Within ωB97X-D3(BJ), gaseous Mn(MeCp)(CO) (name: carbonyl(methylcyclopentadienyl)manganese) is found to have a shortest Mn-C distance (center to ligand) of 1.902 Å, a longest Mn-C distance (center to ligand) of 2.358 Å and a C-Mn-MeCp angle of 153 degrees.
gaseous Mn(MeCp)(CO)2 (name: dicarbonyl(methylcyclopentadienyl)manganese) was studied in ωB97X-D3(BJ) (remark: a ground state's spin is unsure), where its shortest Mn-C distance (center to ligand) equals 1.844 Å, its longest Mn-C distance (center to ligand) equals 2.186 Å, its C-Mn-C angle equals 104 degrees, its smallest C-Mn-MeCp angle equals 128 degrees and its largest C-Mn-MeCp angle equals 129 degrees.
Within PBE0-D3(BJ), gaseous MnCp(CO)2(SMe2) is found to have a shortest Mn-C distance (centre to ligand) of 1.762 Å, a longest Mn-C distance (centre to ligand) of 2.147 Å, a Mn-S distance (centre to ligand) of 2.244 Å, an intrinsic atomic orbital charge on the central Mn of 0.50 e and a Bader charge on the central Mn of 0.90 e.
Within PBE0-D3(BJ), gaseous MnCp(CO)2(PH3) is found to have a shortest Mn-C distance (centre to ligand) of 1.764 Å, a longest Mn-C distance (centre to ligand) of 2.134 Å, a Mn-P distance (centre to ligand) of 2.171 Å, an intrinsic atomic orbital charge on the central Mn of 0.46 e and a Bader charge on the central Mn of 0.82 e.
gaseous MnCp2 (name: bis(cyclopentadienyl)manganese) was studied in ωB97X-D3(BJ) (remark: a ground state's spin is unsure), where its shortest Mn-C distance (center to ligand) equals 2.088 Å, its longest Mn-C distance (center to ligand) equals 2.163 Å and its Cp-Mn-Cp angle equals 180 degrees.
gaseous Mn(CO)3⁻ (triplet, anion of: tricarbonylmanganese) was studied in ωB97X-D3(BJ) (remark: a ground state's spin is unsure), where its shortest Mn-C distance (center to ligand) equals 1.833 Å, its longest Mn-C distance (center to ligand) equals 1.838 Å, its smallest C-Mn-C angle equals 91 degrees and its largest C-Mn-C angle equals 178 degrees.
gaseous MnCp2⁺ (triplet, cation of: bis(cyclopentadienyl)manganese) was studied in ωB97X-D3(BJ), where its shortest Mn-C distance (center to ligand) equals 2.091 Å, its longest Mn-C distance (center to ligand) equals 2.160 Å and its Cp-Mn-Cp angle equals 180 degrees.